Computed values

r²SCAN gives InScY6N8 (space group P2/m) a volume per atom of 14.0 Å³ per atom. GGA-PBEsol predicts that CoTaTi2 (space group I4/mmm) has a ρ_calc of 9.389 g/cm3, a mean NN distance of 2.638 angstrom, a lattice parameter a of 4.262 angstrom, a unit-cell edge length c of 13.07 angstrom and a mean distance d_avg of the 8 nearest atoms from the Co site of 2.594 angstrom. r²SCAN+rVV10 predicts that NbWMoSe6 (space group Cm) has a lattice parameter a of 12.97 angstrom, a lattice parameter b of 3.367 angstrom, a unit-cell edge length c of 10.10 angstrom, a ρ_calc of 7.438 g/cm3, a mean NN distance of 2.537 angstrom and a lattice parameter β (conventional cell) of 121.0 deg. GGA-PBEsol gives NiPtFeMn (space group Pmmm) a volume per atom of 12.2 Å³ per atom.